r²SCAN gives Fr2TeCl6 in Fm-3m (under biaxial strain of +2.4% in the (110) plane) an onset of strong absorption (10 per μm) of 3.214 eV, a reflectance at 589 nm of 12.50 %, a refractive index at 589 nm of 2.094, an extinction coefficient at 589 nm of 0.000, a refractive index at 193 nm of 0.380 and an extinction coefficient at 193 nm of 0.092.